First-principles data

4H-SiC, (P_C–Sc_Si) defect complex, 4H polytype, charge 0, C3v symmetry
functional: PBEsol at r2SCAN's lattice
average P–Si bond length over 3 bonds to the defect P: 2.148 angstrom